Computed values

crystal	space group	system	theory	calculated bandgap [eV]	experiment
Ba2Ca2Ag4AsP3	#8	-	HSE06	0.6	-
Cs2Ga2BrCl5	#1	-1% biaxial strain in the (001) plane	HSE06	4.8	-
HfAuGa	#216	-	LMBJ	0.7	-
TaCoCuAl	#25	-	HSE06	0.0	-
VCoSi	#216	-	r2SCAN	0.8	-
GaAl4BN6	#8	-	HSE06	5.1	-
Zr2V2CN	P2/m	-	SG4	0.0	-
BaB2SnO6	#148	-1.5% biaxial strain in the (0001) plane, other dimensions held	HISS+SOC	7.0	-
In2GaAlP4	#160	-	HSE06	1.8	Al0.25Ga0.25In0.5P (alloy, F-43m): band gap 2.25 eV (disordered alloy, at direct-indirect crossover composition)
ScBr2I	C2/m	-	sX-LDA	3.2	-
ZnTe	-	+6.75% shear strain between [001] and [110]	HSE06	2.0	unstrained ZnTe (zincblende, F-43m): band gap 2.3 eV
TiRuNiAl	#216	-	HSE06	0.0	-